Relaxed structures from a DFT study of interstitial O near the interface of SiO2 on Si0.5Ge0.5(001) strained to Si

They can include metastable forms and reference structures, such as a clean host or a free molecule. Learned potentials proposed many of the starting structures, and made any amorphous part.

A periodic cell (Ge44H6O70Si89, charge -1, net moment 1 μB), relaxed in HSE06:
209
Lattice="10.8886 0 0 0 10.8886 0 0.5626 0.159 30.5215" pbc="T T T"
O 2.843 8.105 0.233
O 8.445 2.727 0.315
Si 7.33 1.553 0.595
Si 4.452 4.164 0.575
Si 1.669 7.044 0.609
Si 3.906 9.322 0.564
Si 1.377 1.188 0.683
Si 7.509 7.348 0.746
Si 9.157 9.097 0.706
Si 9.527 3.817 0.852
Si 2.824 5.364 1.851
Ge 5.745 2.755 1.961
Si 8.328 5.504 2.021
Ge 0.121 8.214 1.975
Ge 5.617 8.207 1.958
Si 8.249 10.818 2.027
Si 2.792 10.834 2.079
Ge 0.172 2.603 2.177
Ge 4.234 1.387 3.328
Ge 4.197 6.743 3.298
Si 1.573 4.066 3.395
Si 7.018 4.117 3.425
Ge 9.603 1.247 3.491
Ge 9.707 6.798 3.454
Si 1.466 9.521 3.457
Si 6.892 9.55 3.452
Si 8.322 2.746 4.83
Si 2.913 2.752 4.796
Ge 0.183 5.379 4.842
Ge 5.565 5.403 4.811
Si 2.869 8.145 4.756
Si 8.305 8.203 4.804
Ge 5.537 10.889 4.848
Ge 0.105 10.807 4.923
Ge 1.542 1.369 6.202
Ge 6.965 1.379 6.233
Si 4.202 4.078 6.242
Si 9.662 4.051 6.235
Ge 1.565 6.793 6.226
Ge 6.967 6.811 6.203
Si 4.154 9.503 6.2
Si 9.598 9.485 6.289
Si 8.3 5.397 7.604
Ge 0.146 8.16 7.641
Ge 5.568 8.201 7.623
Si 2.833 10.84 7.614
Ge 0.155 2.733 7.655
Ge 5.593 2.761 7.653
Si 2.871 5.408 7.652
Si 8.277 10.863 7.654
Ge 4.172 1.352 9.003
Ge 9.638 6.759 9.024
Si 1.506 9.523 9.041
Si 6.935 9.539 9.049
Ge 9.626 1.349 9.066
Si 1.539 4.071 9.052
Si 6.985 4.091 9.051
Ge 4.196 6.807 9.062
Si 2.879 2.737 10.44
Ge 11.024 5.38 10.45
Si 8.287 8.164 10.388
Ge 5.538 10.885 10.444
Si 8.296 2.755 10.473
Ge 5.599 5.413 10.466
Si 2.842 8.207 10.453
Ge 11.018 10.839 10.472
Ge 1.526 6.779 11.848
Si 9.583 9.478 11.807
Ge 1.552 1.356 11.852
Ge 6.898 1.403 11.873
Si 4.208 4.068 11.858
Si 9.649 4.069 11.881
Ge 6.995 6.814 11.867
Si 4.151 9.573 11.855
Si 2.899 5.408 13.249
Ge 10.941 8.121 13.211
Ge 5.565 8.243 13.194
Si 8.209 10.8 13.163
Ge 11.058 2.732 13.258
Si 8.327 5.416 13.284
Si 2.85 10.888 13.324
Ge 5.539 2.793 13.373
Ge 9.595 1.249 14.491
Ge 4.249 6.846 14.622
Si 1.442 9.45 14.558
Si 1.577 4.081 14.652
Si 6.998 4.153 14.735
Si 6.895 9.542 14.658
Ge 4.147 1.397 14.831
Ge 9.62 6.783 14.76
Si 8.355 2.658 15.941
Si 10.914 10.724 15.863
Si 2.782 8.164 15.963
Ge 11.112 5.39 16.087
Ge 5.797 5.713 16.122
Si 8.228 8.233 16.068
Si 2.985 2.994 16.231
Ge 5.596 10.878 16.171
O 1.041 0.868 16.618
Si 10.055 3.607 17.222
Si 9.406 9.748 17.345
Si 7.295 1.17 17.4
Si 4.208 4.599 17.361
Si 1.807 6.588 17.404
Si 3.962 9.588 17.358
Si 0.763 2 17.748
O 2.255 2.655 17.707
Ge 6.924 7.188 17.776
O 3.047 5.639 17.897
O 8.391 10.933 17.875
H 3.04 10.551 18.017
O 5.005 3.977 18.629
H 9.605 4.023 18.558
O 9.979 8.952 18.648
O 6.793 2.03 18.682
O 1.097 7.228 18.715
Si 5.318 8.56 18.908
O 11.15 1.256 19.081
Si 6.318 3.411 19.379
O 7.539 4.487 19.376
O 9.594 6.423 19.436
Si 10.62 7.691 19.448
Si 8.018 6.027 19.642
O 5.891 9.873 19.707
O 4.775 7.522 20.052
Si 10.918 1.267 20.692
O 5.874 3.112 20.875
O 10.989 8.19 20.928
O 9.358 1.226 21.112
O 0.732 2.623 21.178
O 7.755 6.33 21.212
Si 5.672 10.422 21.233
O 0.722 10.791 21.239
O 4.688 0.807 21.309
O 3.309 2.993 21.521
Si 4.598 7.678 21.669
Si 4.76 2.357 21.77
O 7.1 10.851 21.767
O 1.631 4.974 21.931
Si 10.938 9.481 21.921
O 3.078 7.265 22.009
O 4.949 9.213 22.043
Si 1.836 3.356 22.091
Si 8.591 0.32 22.263
O 9.397 9.788 22.259
O 5.583 6.71 22.487
Si 7.068 6.109 22.677
Si 2.37 6.079 22.853
O 7.025 4.554 23.101
O 5.263 2.55 23.284
O 0.862 9.153 23.264
O 8.566 1.043 23.646
O 1.591 2.811 23.579
O 3.517 5.264 23.635
O 7.826 6.939 23.832
O 1.38 6.702 23.951
Si 6.289 3.505 24.118
H 2.009 3.209 24.347
Si 0.727 8.086 24.466
O 10.086 7.782 24.788
O 7.267 2.629 24.99
O 5.412 4.41 25.142
Si 3.98 5.119 25.167
Si 8.664 7.184 25.196
Si 8.142 1.254 25.303
O 7.31 10.662 25.321
O 9.756 1.528 25.661
O 2.824 4.188 25.821
O 1.453 8.65 25.771
O 4.065 6.554 25.874
O 8.845 5.766 25.972
O 5.484 8.778 26.106
O 7.974 8.242 26.196
Si 6.936 9.487 26.351
H 2.889 10.639 26.379
O 0.878 2.681 26.724
Si 4.612 7.675 26.903
Si 2.233 9.455 26.936
Si 10.228 2.196 27.037
O 7.885 1.468 27.075
Si 2.118 3.575 27.139
O 9.512 3.611 27.462
Si 9.056 5.152 27.451
O 3.331 8.419 27.554
O 3.196 2.644 27.884
O 5.308 4.251 27.903
O 6.911 10.108 27.854
O 5.505 6.894 28.02
O 5.513 1.571 28.13
O 1.714 4.814 28.097
O 1.176 9.91 28.078
Si 6.952 0.815 28.19
O 10.233 6.029 28.192
O 10.409 1.125 28.275
O 7.679 5.343 28.287
Si 4.671 2.866 28.477
Si 6.101 5.497 28.564
Si 0.636 5.543 29.032
Si 11.075 10.755 29.021
O 7.524 1.082 29.694
O 9.981 9.727 29.67
O 1.413 6.743 29.793
H 7.792 7.224 29.849
O 5.042 10.37 29.978
O 4.509 3.164 30.072
O 10.995 4.504 30.149
O 5.843 5.415 30.186
H 2.616 2.242 30.276
O 0.965 0.365 30.357

A periodic cell (Ge44H6O69Si89), relaxed in r2SCAN:
208
Lattice="10.8886 0 0 0 10.8886 0 0.5626 0.159 30.5215" pbc="T T T"
O 2.93 8.109 0.106
O 8.365 2.705 0.259
Si 1.115 1.803 0.372
Si 1.717 7.072 0.54
Si 4.403 4.1 0.632
Si 4.033 9.233 0.625
Si 9.2 9.239 0.614
Si 7.584 7.412 0.673
O 2.306 0.8 0.8
Si 7.281 1.562 0.758
Si 9.396 3.842 0.88
Si 2.805 5.382 1.844
Ge 5.707 8.18 1.929
Ge 0.169 8.289 1.875
Si 8.3 5.57 1.983
Si 2.968 10.8 2.01
Ge 5.731 2.799 2.071
Si 8.292 10.837 2.093
Ge 0.049 2.705 2.23
Ge 4.231 6.747 3.281
Ge 4.261 1.372 3.39
Si 1.547 4.107 3.4
Ge 9.744 6.853 3.382
Si 1.507 9.579 3.394
Si 7.031 4.194 3.463
Si 6.911 9.555 3.47
Ge 9.615 1.26 3.561
Si 2.904 8.192 4.704
Si 2.902 2.765 4.782
Si 8.335 2.788 4.847
Ge 0.19 5.444 4.83
Ge 5.561 5.437 4.838
Si 8.337 8.211 4.788
Ge 0.163 10.814 4.918
Ge 5.581 10.898 4.886
Ge 1.562 1.389 6.219
Si 4.201 4.085 6.238
Si 9.686 4.095 6.238
Ge 1.595 6.844 6.199
Ge 6.994 6.835 6.209
Si 4.176 9.514 6.206
Ge 6.994 1.414 6.256
Si 9.632 9.499 6.275
Si 2.88 5.436 7.635
Si 8.314 5.418 7.611
Ge 0.171 8.182 7.639
Ge 5.594 8.218 7.627
Si 2.856 10.857 7.618
Si 8.314 10.881 7.649
Ge 0.173 2.76 7.652
Ge 5.595 2.778 7.659
Ge 4.192 1.36 9.015
Si 1.558 4.094 9.049
Ge 9.665 6.775 9.025
Si 1.528 9.539 9.047
Si 6.962 9.559 9.048
Ge 9.655 1.366 9.066
Si 6.998 4.104 9.056
Ge 4.22 6.815 9.056
Si 2.896 2.751 10.442
Si 8.312 8.178 10.389
Ge 5.562 10.895 10.449
Si 8.315 2.762 10.472
Ge 5.615 5.423 10.472
Ge 11.041 5.388 10.454
Si 2.867 8.214 10.451
Ge 11.04 10.854 10.477
Ge 1.548 6.786 11.846
Si 9.606 9.489 11.815
Ge 1.573 1.366 11.858
Ge 6.923 1.407 11.877
Si 4.231 4.075 11.866
Si 9.671 4.072 11.886
Ge 7.017 6.822 11.867
Si 4.179 9.575 11.86
Ge 10.964 8.122 13.211
Ge 5.592 8.246 13.203
Si 8.226 10.806 13.177
Ge 11.074 2.73 13.268
Si 2.916 5.414 13.255
Si 8.346 5.419 13.289
Si 2.872 10.891 13.326
Ge 5.565 2.795 13.377
Ge 9.61 1.248 14.509
Ge 4.274 6.85 14.629
Si 1.463 9.447 14.559
Si 1.597 4.076 14.656
Si 7.024 4.149 14.746
Si 6.919 9.537 14.677
Ge 4.177 1.394 14.831
Ge 9.645 6.781 14.764
Si 10.935 10.716 15.87
Si 8.373 2.655 15.971
Si 2.803 8.164 15.97
Ge 11.13 5.381 16.093
Ge 5.817 5.704 16.128
Si 8.261 8.226 16.092
Si 3.02 2.991 16.226
Ge 5.619 10.879 16.185
O 1.077 0.877 16.593
Si 10.079 3.605 17.25
Si 7.315 1.158 17.428
Si 4.233 4.594 17.365
Si 1.829 6.575 17.398
Si 3.98 9.59 17.368
Si 9.437 9.742 17.376
Si 0.8 1.997 17.733
O 2.294 2.651 17.717
Ge 6.943 7.169 17.794
O 3.07 5.632 17.913
O 8.415 10.923 17.921
H 3.066 10.545 18.056
O 5.013 3.964 18.648
H 9.649 4.006 18.601
O 6.803 1.993 18.734
O 1.109 7.194 18.721
O 9.996 8.948 18.703
Si 5.332 8.537 18.909
O 11.218 1.205 19.064
Si 6.318 3.386 19.401
O 7.545 4.455 19.436
O 9.595 6.402 19.486
Si 10.638 7.656 19.456
Si 8.014 6.006 19.675
O 5.925 9.834 19.748
O 4.751 7.51 20.061
Si 10.917 1.234 20.65
O 5.842 3.084 20.9
O 11.05 8.127 20.947
O 9.324 1.178 21.005
O 0.66 2.605 21.194
Si 5.625 10.397 21.244
O 4.621 0.772 21.301
O 7.748 6.286 21.267
O 0.688 10.771 21.274
O 3.249 2.975 21.521
Si 4.566 7.647 21.672
Si 4.699 2.329 21.752
Si 10.913 9.427 21.9
O 7.02 10.908 21.853
O 1.576 4.964 21.958
O 3.043 7.25 22.037
Si 8.581 0.245 22.117
Si 1.775 3.342 22.093
O 4.94 9.178 22.077
O 9.325 9.695 22.116
O 5.523 6.642 22.491
Si 7.014 6.064 22.703
Si 2.327 6.067 22.876
O 6.977 4.505 23.166
O 5.181 2.504 23.291
O 0.732 9.151 23.315
O 8.734 0.934 23.564
O 1.528 2.792 23.589
O 3.46 5.228 23.673
O 7.712 6.907 23.896
O 1.353 6.704 23.989
Si 6.186 3.46 24.134
H 1.987 3.191 24.336
Si 0.64 8.059 24.5
O 10.008 7.692 24.815
Si 8.065 1.14 25.014
O 7.174 2.494 24.977
O 5.33 4.334 25.199
Si 3.896 5.072 25.212
Si 8.577 7.132 25.244
O 7.176 10.71 25.398
O 2.736 4.116 25.847
O 1.314 8.659 25.823
O 3.982 6.52 25.916
O 8.729 5.705 26.02
O 9.281 1.336 26.065
O 7.926 8.266 26.215
O 5.415 8.787 26.248
H 2.897 10.591 26.269
Si 6.876 9.486 26.431
O 0.765 2.548 26.746
Si 2.144 9.513 26.918
Si 4.497 7.646 26.968
Si 10.149 2.056 27.228
Si 2.033 3.467 27.156
O 9.378 3.492 27.544
Si 8.982 5.08 27.5
O 3.212 8.442 27.574
O 3.145 2.545 27.88
O 5.272 4.137 27.93
O 6.964 10.148 27.919
O 1.11 10.194 27.983
O 1.618 4.693 28.114
O 5.385 6.822 28.064
O 5.428 1.42 28.233
O 10.195 5.964 28.162
O 7.604 5.3 28.322
Si 4.603 2.778 28.533
Si 6.022 5.424 28.603
Si 10.889 0.234 28.767
Si 6.212 0.213 28.992
Si 0.591 5.51 29.05
O 9.965 10.049 29.611
O 1.44 6.714 29.731
H 7.77 7.288 29.791
O 5.18 10.178 29.831
O 0.702 1.141 29.903
O 7.295 0.936 29.951
O 4.493 3.059 30.125
H 2.186 3.117 30.163
O 10.886 4.527 30.173
O 5.776 5.348 30.211

A periodic cell (Ge88H12O139Si178), relaxed in HSE06:
417
Lattice="10.8886 10.8886 0 -10.8886 10.8886 0 0.5626 0.159 30.5215" pbc="T T T"
O -8.022 8.159 0.147
O 2.908 8.109 0.168
O -2.509 2.661 0.281
O -2.526 13.572 0.282
Si 1.092 12.429 0.386
Si 1.714 7.06 0.606
Si -6.947 9.313 0.636
Si -6.482 15.042 0.629
Si 4.347 15.023 0.617
Si 1.698 17.968 0.589
Si -1.753 9.089 0.735
Si 4.032 9.21 0.673
Si -9.56 12.101 0.709
Si -3.386 7.325 0.779
Si -3.606 12.428 0.775
Si 7.29 12.416 0.773
Si -3.342 18.213 0.79
Si -1.732 19.994 0.758
Si -1.436 3.773 0.857
O 2.499 11.834 0.901
Si -1.489 14.707 0.885
Si 2.82 5.386 1.893
Ge 0.144 8.234 1.949
Si 2.813 16.299 1.886
Si -2.568 5.485 2.018
Ge 5.683 8.147 1.992
Ge -5.264 8.214 1.95
Si -8.076 10.859 2.02
Ge 5.687 13.653 2.025
Ge 0.142 19.106 1.974
Si -2.601 10.808 2.111
Si 3.015 10.797 2.068
Si 8.291 10.811 2.133
Ge -5.18 13.673 2.053
Si -2.59 16.388 2.059
Ge 0.123 2.615 2.175
Ge 0.081 13.552 2.177
Ge 4.215 6.741 3.343
Ge -6.676 6.766 3.325
Si -3.887 4.135 3.447
Si 1.547 4.064 3.397
Ge -1.163 6.797 3.43
Si -9.392 9.534 3.438
Si 1.494 9.578 3.4
Ge 4.304 12.236 3.449
Ge -6.676 12.27 3.371
Si 1.558 14.953 3.385
Si -4.002 9.546 3.478
Si 6.912 9.528 3.502
Ge -1.261 12.145 3.549
Si -3.889 15.032 3.493
Ge -1.151 17.668 3.457
Ge 9.634 12.148 3.569
Si 2.883 8.195 4.736
Si -2.571 2.762 4.849
Ge 0.19 5.395 4.843
Si -8.008 8.168 4.763
Si -2.579 8.189 4.797
Si -8.002 13.643 4.809
Si 2.905 13.631 4.796
Ge 5.567 16.31 4.829
Si -2.558 19.066 4.821
Ge 0.156 10.808 4.923
Ge -5.346 10.892 4.867
Ge 5.609 10.87 4.935
Si -2.565 13.642 4.857
Ge -5.33 16.307 4.866
Ge 0.205 16.258 4.857
Ge 0.156 21.686 4.934
Si -1.22 4.071 6.241
Ge -3.906 6.81 6.222
Ge 1.584 6.816 6.208
Si -6.725 9.512 6.219
Si 4.17 9.505 6.226
Ge -9.335 12.254 6.238
Ge 1.559 12.257 6.232
Si 4.2 14.969 6.234
Ge -3.902 17.697 6.24
Ge 1.585 17.684 6.229
Si -1.272 9.488 6.266
Ge -3.919 12.269 6.253
Ge 7.013 12.276 6.289
Si -1.215 14.946 6.252
Si -6.697 14.964 6.255
Si -1.261 20.37 6.288
Si -2.573 5.401 7.62
Ge -5.309 8.205 7.628
Ge 0.152 8.165 7.63
Ge 5.58 8.201 7.642
Si -8.034 10.844 7.64
Si 2.856 10.844 7.636
Si -2.568 16.282 7.629
Ge 0.159 19.043 7.646
Ge 0.155 2.74 7.658
Si 2.878 5.425 7.654
Si -2.588 10.859 7.652
Si 8.325 10.858 7.68
Ge 0.162 13.621 7.665
Ge -5.3 13.65 7.66
Ge 5.591 13.656 7.655
Si 2.89 16.3 7.659
Si 1.548 4.077 9.046
Ge -1.232 6.768 9.03
Si -3.934 9.537 9.048
Si 1.518 9.516 9.037
Ge -6.701 12.244 9.025
Ge 4.19 12.247 9.019
Ge -1.231 17.65 9.041
Si 1.522 20.402 9.045
Ge 4.211 6.807 9.075
Si 6.957 9.539 9.055
Ge -1.25 12.237 9.073
Ge 9.654 12.243 9.089
Si -3.894 14.97 9.055
Si 1.555 14.958 9.052
Si 6.995 14.976 9.052
Ge 4.215 17.699 9.07
Si -2.587 8.165 10.397
Si 8.301 8.163 10.402
Ge -5.323 10.887 10.449
Ge 5.565 10.891 10.449
Si -8.002 13.633 10.447
Ge 0.155 5.384 10.451
Si 2.851 8.206 10.46
Ge 0.149 10.835 10.469
Si -2.584 13.639 10.481
Si 2.89 13.628 10.451
Si 8.304 13.644 10.481
Ge -5.268 16.299 10.47
Ge 0.16 16.267 10.455
Ge 5.622 16.304 10.468
Si 2.856 19.092 10.463
Ge 0.159 21.724 10.478
Si -1.285 9.481 11.808
Si 9.604 9.483 11.809
Si 4.167 9.578 11.848
Si -1.225 4.074 11.877
Si 4.227 4.071 11.857
Ge -3.873 6.808 11.873
Ge 1.545 6.773 11.856
Si -6.718 9.576 11.852
Ge -9.315 12.237 11.857
Ge 1.568 12.234 11.852
Ge -3.97 12.285 11.886
Ge 6.919 12.289 11.886
Si -1.223 14.957 11.877
Si 4.229 14.961 11.855
Ge -3.876 17.695 11.874
Ge 1.547 17.661 11.859
Ge 0.178 2.723 13.249
Ge 0.069 8.118 13.211
Ge -5.309 8.241 13.192
Ge 5.576 8.242 13.189
Si -2.656 10.796 13.176
Si 8.233 10.8 13.175
Ge 0.068 19.007 13.21
Si -2.539 5.414 13.291
Si 2.923 5.404 13.257
Si -8.013 10.886 13.328
Si 2.871 10.885 13.326
Ge 0.179 13.609 13.251
Si -2.539 16.3 13.29
Si 2.925 16.291 13.258
Ge -5.335 13.681 13.374
Ge 5.555 13.684 13.374
Ge -1.276 12.135 14.502
Ge 9.613 12.139 14.502
Si 1.595 4.061 14.637
Ge 4.264 6.854 14.625
Si 1.465 9.445 14.552
Si 1.595 14.949 14.638
Ge 4.266 17.739 14.625
Si 1.462 20.337 14.55
Si -3.975 9.532 14.658
Si 6.912 9.535 14.653
Si -3.869 15.032 14.732
Si 7.02 15.035 14.734
Ge -1.247 6.782 14.763
Ge -6.719 12.284 14.832
Ge 4.168 12.286 14.827
Ge -1.248 17.67 14.761
Si 0.055 10.721 15.861
Si 0.053 21.613 15.861
Si 2.801 8.17 15.973
Si -2.515 13.543 15.953
Si 8.373 13.547 15.953
Si 2.797 19.056 15.965
Ge 0.253 5.378 16.068
Ge -5.065 5.717 16.117
Ge 5.822 5.716 16.112
Si -2.636 8.234 16.08
Si 8.25 8.237 16.075
Ge 0.251 16.266 16.07
Si 3.01 2.993 16.22
Ge -5.264 10.876 16.171
Ge 5.624 10.88 16.167
Si 3.012 13.884 16.219
O 1.081 0.881 16.586
O 1.087 11.771 16.576
Si -0.809 3.612 17.224
Si -0.808 14.497 17.223
Si 4.232 4.604 17.345
Si 4.232 15.494 17.349
Si 1.829 6.573 17.384
Si -6.909 9.597 17.351
Si 3.986 9.604 17.357
Si -1.453 9.751 17.355
Si 9.431 9.754 17.351
Si -3.57 12.052 17.409
Si 7.317 12.057 17.407
Si 1.828 17.464 17.384
Si 0.799 2.008 17.715
O 2.29 2.66 17.709
Si 0.802 12.894 17.709
O 2.292 13.547 17.707
Ge -3.944 7.18 17.785
Ge 6.942 7.181 17.777
O 3.072 5.637 17.898
O -2.467 10.934 17.898
O 8.419 10.938 17.894
O 3.071 16.528 17.898
H -7.817 10.558 18.034
H 3.076 10.565 18.037
H -1.244 4.022 18.57
O -5.864 14.859 18.616
H -1.238 14.903 18.572
O 5.02 14.861 18.623
O 1.098 7.191 18.699
O -0.894 8.946 18.67
O -4.073 12.904 18.705
O 6.811 12.906 18.705
O 1.103 18.092 18.697
O -0.896 19.84 18.666
Si -5.559 8.551 18.889
Si 5.338 8.557 18.894
O 0.319 1.233 19.049
O 0.324 12.111 19.038
O -3.341 4.475 19.423
Si -0.251 7.667 19.436
Si -4.559 14.294 19.37
Si 6.324 14.293 19.377
O -3.335 15.365 19.413
Si -0.25 18.563 19.432
O -1.295 6.417 19.488
O -1.289 17.308 19.475
Si -2.874 6.023 19.669
O 5.939 9.849 19.73
O -4.978 9.859 19.714
Si -2.868 16.914 19.653
O -6.125 7.533 20.049
O 4.757 7.538 20.047
Si 0.035 1.262 20.634
Si 0.037 12.143 20.622
O 0.172 8.158 20.915
O -5.038 13.999 20.868
O 5.846 13.994 20.874
O 0.165 19.056 20.913
O -1.552 12.086 20.983
O 9.338 12.092 21.005
O 0.667 2.634 21.171
Si -5.263 10.425 21.208
Si 5.646 10.416 21.223
O -10.183 10.804 21.247
O 0.703 10.797 21.241
O 0.673 13.512 21.16
O -3.142 17.21 21.237
O -3.146 6.31 21.256
O -6.251 11.696 21.274
O 4.649 11.681 21.274
O 3.255 2.998 21.484
O 3.258 13.863 21.512
Si -6.319 7.69 21.653
Si 4.573 7.685 21.653
Si 4.714 13.232 21.729
Si -6.182 13.251 21.717
O -3.853 10.902 21.802
O 7.046 10.905 21.834
O 1.593 4.99 21.914
Si 0.045 9.456 21.868
O 1.599 15.87 21.895
Si 0.051 20.349 21.874
O 3.05 7.285 22.007
O -5.967 9.225 22.045
O 3.048 18.17 21.999
Si 1.787 3.371 22.058
O 4.942 9.213 22.056
O -1.539 9.723 22.098
O 9.36 9.732 22.125
Si -2.301 11.148 22.082
Si 8.598 11.157 22.114
Si 1.783 14.251 22.057
O -5.349 6.72 22.494
O 5.538 6.698 22.479
Si -3.869 6.12 22.698
Si -3.86 17.009 22.678
Si 2.331 6.098 22.831
Si 2.33 16.979 22.817
O -3.909 15.453 23.142
O -3.937 4.567 23.166
O 0.769 9.184 23.274
O -5.703 13.441 23.25
O 5.21 13.405 23.26
O 0.786 20.067 23.273
O -2.18 11.842 23.523
O 1.544 2.833 23.557
O 3.47 5.274 23.628
O 8.732 11.856 23.554
O 1.514 13.732 23.558
O 3.47 16.155 23.614
O 1.34 6.723 23.932
O -3.15 6.955 23.884
O 1.331 17.598 23.916
O -3.147 17.857 23.858
Si -4.703 14.399 24.09
Si 6.18 14.383 24.111
H 1.983 3.249 24.303
H 1.927 14.168 24.307
Si 0.673 18.971 24.448
Si 0.669 8.093 24.454
O -0.857 7.772 24.784
O -0.857 18.668 24.779
O -3.713 13.441 24.924
O 7.197 13.455 24.95
Si -2.817 12.098 24.973
Si 8.088 12.107 25.004
Si 3.916 5.129 25.161
Si -2.287 7.227 25.224
O 5.285 15.206 25.179
O -5.561 15.252 25.164
Si 3.896 16.013 25.152
Si -2.293 18.126 25.204
O -3.699 10.804 25.43
O 7.187 10.815 25.429
O 2.741 4.216 25.813
O 4.047 6.576 25.848
O 1.381 8.661 25.767
O 2.678 15.159 25.808
O 4.066 17.462 25.824
O 1.394 19.521 25.765
O -2.129 5.83 26.042
O 9.32 12.346 26.021
O -1.57 12.368 25.956
O -2.148 16.724 26.015
O -2.927 8.373 26.181
O 7.946 8.378 26.16
O -5.439 8.821 26.24
O 5.434 8.838 26.224
Si -4.001 9.559 26.432
Si 6.877 9.567 26.422
H -8.035 10.6 26.388
H 2.831 10.633 26.401
O 0.783 2.667 26.668
O 0.761 13.557 26.664
Si -6.331 7.647 26.93
Si 4.543 7.672 26.93
Si -8.727 9.43 26.939
Si 2.145 9.457 26.944
Si -0.716 2.231 27.145
Si 2.052 3.557 27.116
Si -0.748 13.129 27.105
Si 2.031 14.448 27.106
O -1.491 3.618 27.496
Si -1.882 5.196 27.51
O -1.522 14.513 27.469
Si -1.894 16.096 27.483
O -7.631 8.383 27.558
O 3.246 8.413 27.559
O 3.177 13.506 27.735
O -7.728 13.519 27.83
O -3.966 10.188 27.93
O 6.917 10.192 27.921
O 5.37 14.998 27.938
O -5.554 15.056 27.926
O -5.477 6.801 28.027
O 5.413 6.848 28.032
O 1.638 4.754 28.102
O 1.074 9.954 28.057
O 1.622 15.602 28.148
O 1.097 20.824 28.051
O -0.668 6.034 28.211
O -0.662 16.926 28.163
O -3.25 5.37 28.345
O -0.619 12.036 28.298
O -5.482 12.359 28.279
O -3.257 16.281 28.328
O 10.363 12.056 28.36
O 5.355 12.322 28.369
Si -6.288 13.734 28.525
Si 4.563 13.716 28.53
Si 6.053 16.316 28.608
Si -4.84 16.357 28.6
Si 0.064 10.757 29.029
Si -4.712 11.132 29.012
Si 6.183 11.1 29.04
Si 0.61 5.522 29.074
Si 11.033 10.753 29.069
Si 0.59 16.426 29.071
O -1.001 9.712 29.669
O 9.931 9.739 29.7
O 1.451 6.695 29.799
O -5.77 10.225 29.838
H 1.842 13.518 29.796
O 1.442 17.605 29.777
H -3.125 7.241 29.874
O 5.19 10.138 29.879
H -3.101 18.122 29.892
O -3.624 11.811 29.986
O 7.295 11.787 29.981
O 0.032 4.472 30.141
O -6.463 14.056 30.102
O 4.26 14.114 30.072
H 2.5 2.258 30.244
O 5.784 5.391 30.205
O -0.043 15.446 30.171
O 5.778 16.238 30.21
O 0.824 11.311 30.341
O -9.918 11.216 30.373
